Calculated properties

At the r2SCAN level, the (001) facet of tetragonal Sn2Ni2La (P4/nmm, tetragonal) (terminated by Ni over 2 Sn and, on the other side, terminated by La over Sn) shows a mean surface energy of 1.26 J/m² and a mean tensile surface stress averaged over directions of -0.2 N/m. At the r2SCAN level, the (10-11) surface of YCo3 (R-3m) (ending in Y over Co and, on the other side, ending in Co over Y) shows a mean surface energy of 1.63 J/m² and a mean tensile surface stress averaged over directions of 2.8 N/m. According to r2SCAN, the (001) facet of tetragonal platinous sulfide (P4_2/m, tetragonal) (terminated by a half-occupied layer of Pt over 2 S) has a mean surface energy of 1.40 J/m² and a mean tensile surface stress averaged over directions of 1.9 N/m. At the r2SCAN+rVV10 level, the (10-11) facet of hexagonal Bi5TiLa3 (P6_3/mcm, hexagonal) (terminated by Bi over La and, on the other side, terminated by LaBi over Bi) shows a mean surface energy of 0.95 J/m² and a mean tensile surface stress averaged over directions of 0.7 N/m. According to r2SCAN, the (10-11) surface of SnMo6Se8 (R-3) (ending in Sn over Se and, on the other side, ending in Se over MoSe) has a mean surface energy of 0.33 J/m² and a mean tensile surface stress averaged over directions of 0.2 N/m. According to r2SCAN, the (001) surface of LaPtGa2Al (Imm2) (ending in La over Ga and, on the other side, ending in Pt over GaAl) has a mean surface energy of 1.49 J/m² and a mean tensile surface stress averaged over directions of 0.5 N/m. According to r2SCAN, the (001) surface of BaAgSn3 (I4mm) (ending in Ba over Sn and, on the other side, ending in Ag over 2 Sn) has a mean surface energy of 0.62 J/m² and a mean tensile surface stress averaged over directions of 0.0 N/m. According to r2SCAN, the (110) surface of Y2Au2In (P4/mbm) (ending in 2 In over Y and, on the other side, ending in Y over Au) has a mean surface energy of 1.27 J/m² and a mean tensile surface stress averaged over directions of 0.7 N/m. At the r2SCAN+rVV10 level, the (13-2) facet of monoclinic ordered AgTe1.5S0.5 (Cc, monoclinic) (terminated by 3 Te (out of Ag4Te5) over TeS2 and, on the other side, terminated by Ag4Te2 (out of Ag4Te5) over TeS2) shows a mean surface energy of 0.46 J/m² and a mean tensile surface stress averaged over directions of -0.3 N/m. According to r2SCAN+rVV10, the (100) facet of monoclinic ordered La3GeTe1.5Se0.5 (C2/m, monoclinic) (terminated by La over TeSe and, on the other side, terminated by LaGeTe over La) has a mean surface energy of 0.72 J/m² and a mean tensile surface stress averaged over directions of 0.9 N/m. According to r2SCAN, the (110) facet of tetragonal InCuSiS4 (I-4, tetragonal) (terminated by S over Si and, on the other side, terminated by S over CuIn) has a mean surface energy of 0.58 J/m², a filled surface states above valence top of 0.24 eV, an empty surface states below conduction bottom of 0.12 eV and a mean tensile surface stress averaged over directions of 0.4 N/m. According to r2SCAN, the (011) surface of La2YRhAl3Si2 (Amm2) (ending in Al over LaRhAl and, on the other side, ending in Si over La) has a mean surface energy of 1.13 J/m² and a mean tensile surface stress averaged over directions of 1.5 N/m. At the r2SCAN level, the (001) facet of tetragonal SnCo13La6 (I4/mcm, tetragonal) (terminated by Sn over 2 La and, on the other side, terminated by 2 La over La) shows a mean surface energy of 0.97 J/m² and a mean tensile surface stress averaged over directions of -0.4 N/m. According to r2SCAN, the (11-21) facet of hexagonal ZnMgLa (P-62m, hexagonal) (terminated by MgZn over La and, on the other side, terminated by 2 Zn over 2 La) has a mean surface energy of 0.92 J/m² and a mean tensile surface stress averaged over directions of 0.6 N/m. At the r2SCAN+rVV10 level, the (01-1) surface of C12H12Br2N2Zn (P-1) (ending in Br over H, H (out of 3 H), half a plane of C, C, ZnH (out of ZnCH2), N, H, CBr, CH2 (out of CH3) and 2 C and, on the other side, ending in H (out of CH3) over CH (out of ZnCH2), half a plane of C, N, 2 H (out of 3 H) and CH) shows a mean surface energy of 0.24 J/m², a filled surface states above valence top of 0.39 eV, an empty surface states below conduction bottom of 0.39 eV and a mean tensile surface stress averaged over directions of 0.1 N/m. According to r2SCAN, the (100) facet of tetragonal DyB2C2 (P4/mbm, tetragonal) (terminated by Dy over B and, on the other side, terminated by B over C) has a mean surface energy of 2.48 J/m² and a mean tensile surface stress averaged over directions of 0.1 N/m. At the r2SCAN+rVV10 level, the (100) facet of orthorhombic BiNiLa2 (Pnma, orthorhombic) (terminated by Ni over La and, on the other side, terminated by Bi over La) shows a mean surface energy of 0.98 J/m² and a mean tensile surface stress averaged over directions of 0.9 N/m. According to r2SCAN, the (100) facet of tetragonal Pd5Ni (P4/mmm, tetragonal) (terminated by NiPd2 over 3 Pd and, on the other side, terminated by 3 Pd over NiPd2) has a mean surface energy of 1.84 J/m² and a mean tensile surface stress averaged over directions of 1.1 N/m. According to r2SCAN, the (001) facet of monoclinic FeBiLaCaO6 (Pc, monoclinic) (terminated by a half-occupied layer of O over O and, on the other side, terminated by a half-occupied layer of O over BiFe) has a mean surface energy of 0.96 J/m² and a mean tensile surface stress averaged over directions of 2.0 N/m. According to r2SCAN, the (10-10) surface of W2C (P-31m) (ending in W2C over W2C) has a mean surface energy of 3.33 J/m² and a mean tensile surface stress averaged over directions of 1.6 N/m. According to r2SCAN+rVV10, the (010) facet of orthorhombic In2SrSe4 (Fddd, orthorhombic) (terminated by a half-occupied layer of Sr over Se) has a mean surface energy of 0.52 J/m² and a mean tensile surface stress averaged over directions of -0.3 N/m. At the r2SCAN level, the (110) facet of skutterudite NiSb3 (terminated by Sb over 2 Sb and, on the other side, terminated by 2 Sb over Ni2Sb2) shows a mean surface energy of 0.56 J/m² and a mean tensile surface stress averaged over directions of 0.9 N/m. According to r2SCAN, the (100) surface of Co3CdN (Pm-3m) (ending in CoCd over Co2N and, on the other side, ending in Co2N over CoCd) has a mean surface energy of 1.54 J/m² and a mean tensile surface stress averaged over directions of 3.3 N/m. According to r2SCAN+rVV10, the (101) facet of tetragonal In3AgAs2Se2 (P-4m2, tetragonal) (terminated by As over In and Se and, on the other side, terminated by In over As and Ag) has a mean surface energy of 0.71 J/m² and a mean tensile surface stress averaged over directions of 0.3 N/m.